Computed values

Compound & Space group & Method & Calculated lowest direct bandgap [eV] \\
\hline
cubic Na3NbO4 & I-43m, no. 217 & HSE06 & 5.75 \\
monoclinic ScMo2N3 & C2/c, no. 15 & r²SCAN & 0.67 \\